Ag$_{2}$CuSiTe$_{4}$ (I-42m) (+3% uniaxial deformation along [001]) was studied in DFT-r2SCAN (remark: without LO-TO splitting), where its highest phonon wavenumber at q = 0 (without LO–TO splitting) equals 320 cm⁻¹.